Computed values

Q: What does r²SCAN give for a free-standing (110) slab, 1.21 nm thick, of Rh (rhodium) in Fm$\bar{3}$m (9 atomic layers thick, top surface covered by an ordered hydrogen overlayer at 9.8 atoms nm⁻², T = 300 K, current ∥ [1$\bar{1}$0]) (remark: not checked against measurements; magnetic here, unlike the bulk, perhaps spuriously; functionals differ widely on its moments)?
A: The ballistic conductance per unit width is 23.9 G₀/nm, the ballistic conductance per unit cross-sectional area is 1.53 ×10¹⁵ S/m², the Sharvin conductance per unit area relative to the bulk value is 0.661, the relative conductivity σ/σ$_{bulk}$ (constant-τ approximation, same τ for both) is 0.501, the majority-spin fraction of the ballistic conductance is 52 % and the ballistic conductance ratio G/G$_{clean}$ (same crystallographic direction) is 0.917.

Task: estimate the r²SCAN result for vacancy-mediated potassium diffusion in Ta (tantalum) in Im$\bar{3}$m (Ta-site substitutional–vacancy pair, vacancy also on the Ta site) (remark: this method missed its lab check on differences between solutes; may not be converged with the cell's size).
Answer: E$_a$ for diffusion, equilibrium c$_v$ 2.93 eV and activation energy for diffusion with a frozen-in vacancy concentration -0.24 eV

Task: estimate the r²SCAN+rVV10 result for the etch step H2O2(g) → H2O (near the surface, with no covalent bond to it) + O (on the site's own Si and its neighbour H), with the surface's Si-H (the named bond) parted (the first reaction of H2O2 near the Si-H end group's bond of (*Si)(*SiH)2SiH) on slab of Si(110) whose top-layer atoms are each capped with one H (1.25 nm² slab model).
Answer: zero-point contribution to the activation barrier measured from the adsorbed reactant -0.10 eV, zero-point vibrational energy (ZPVE) contribution to the transition state energy relative to isolated reactants -0.09 eV, zero-point energy correction to the adsorption energy prior to reaction 0.01 eV and ZPE(product) − ZPE(separated reactants) 0.09 eV

Q: What does LAK on r²SCAN geometries give for an O atom (bonded to 2 Ga and 1 Zn at 1.85 to 2.00 Å) in amorphous In-Ga-Zn-O (In:Ga:Zn = 1:3:2) (defect-free, melt-quenched sample 8) (remark: such values missed their lab check; a learned potential made the glass)?
A: The ¹⁷O C_Q is 4.63 MHz.

Task: estimate the GGA-PBEsol result for Co (cobalt) in P6$_3$/mmc (uniaxial strain ⊥ (10$\bar{1}$0), zero transverse strain).
Answer: small-strain longitudinal modulus 417 GPa

Task: estimate the ωB97X-D3(BJ) result for the pre-reactive complex in the gas-phase insertion reaction of TaCl$_5$ with SiHCl to give Ta(SiHCl$_2$)Cl$_4$ (singlet state).
Answer: Ta-Cl bond length (bond that breaks during the reaction) 2.52 Å, Mayer bond order of the Ta–Cl bond broken in the reaction 0.57, tantalum–silicon distance for the bond that the reaction forms 3.18 Å, Ta–Si Mayer BO (bond made in the reaction) 0.21, silicon–chlorine distance for the bond that the reaction forms 2.30 Å and Si–Cl Mayer BO (bond made in the reaction) 0.69

Q: What does r²SCAN on HSE06 geometries give for $\mathrm{Zr_{Y}}$-$\mathrm{Al_{Y}}$ in cubic yttrium oxide (charge 0, spin 1/2, on the Y site with 6 O at a mean 2.28 Å and the Y site with 6 O at a mean 2.28 Å, about C1 symmetry, nucleus: O with 1 Al at 1.83 Å and 3 Y at 2.40 to 2.46 Å, 2.42 Å from the atom with the most spin) (remark: in a test radical the isotropic part was over 25% off the all-electron value)?
A: The isotropic ¹⁷O hyperfine constant A$_{iso}$ is -22.9 MHz and the uniaxial hyperfine constant b of the oxygen-17 nucleus (A∥ = a + 2b) is -2.09 MHz.

Task: estimate the RPBE//rev-vdW-DF2 result for the reaction SiH3CH3* → SiH2CH3* + H* on Si-terminated CoSi2(111) precovered with 6.3 CH2CHCH2 per nm² (1.12 nm² cell) (remark: the surface itself rearranges; the search may have missed a lower arrangement of the layer; no saddle was found on the path).
Answer: barrier along the proposed path, relative to the gas-phase reactant 2.82 eV

Q: What does RPBE//rev-vdW-DF2 give for the reaction Ru(Me-amd)2(CO)2* → Ru(CH3NC(CH3)NCH2)(Me-amd)(CO)2* + H* on Al/Ru-terminated RuAl(110) (Me-amd: N,N'-dimethylacetamidinate)?
A: The intrinsic activation energy of the surface step, from the adsorbed reactant is 0.38 eV and the transition-state level on the energy profile, with the gas-phase reactant as zero is -0.27 eV.

Task: estimate the r²SCAN molecular dynamics result for one impact of a neutral 50 eV Ar atom on clean Cu(111) (30° off-normal incidence, aimed along a line 0.53 Å from one top-layer Cu atom and 1.92 Å from another, substrate temperature 0 K, depths relative to the highest substrate atom, negative above it) (remark: one trajectory, not a mean).
Answer: distance from the projectile to the nearest atom at 0.8 fs 3.98 Å, distance from the projectile to the nearest atom at 5 fs 3.45 Å, distance from the projectile to the nearest atom at 9.2 fs 2.98 Å, distance from the projectile to the nearest atom at 13.4 fs 2.58 Å, distance from the projectile to the nearest atom at 17.6 fs 2.05 Å and distance from the projectile to the nearest atom at 22.1 fs 1.46 Å

Task: estimate the r²SCAN-D4/SMD//B3LYP-D4 result for H$_2$O$_2$-mediated oxidation of the Si–Si bond of Si(OH)$_3$-Si(GeH$_3$)$_3$ (a molecular model of SiGe) in water (3 additional explicit water molecules, 1 M etchant, stepwise oxidation) (remark: this method missed its lab check; the change with temperature is unreliable).
Answer: base-10 logarithm of the per-bond Eyring rate in s⁻¹ at 80 °C and an etchant concentration of 1 mol L⁻¹ 3.1

Q: What does r²SCAN+rVV10 give for a Si dangling bond (backed by three Si, a centre of the Pb family) near the interface of SiO2 on Si(110) (0.9 Å into the Si from interface 1, total charge 0, reaction: Si• + HCl → Si-Cl + H) (remark: one path at one site in one model; not checked against measurements)?
A: The energy of the separated products relative to the separated reactants is 0.50 eV.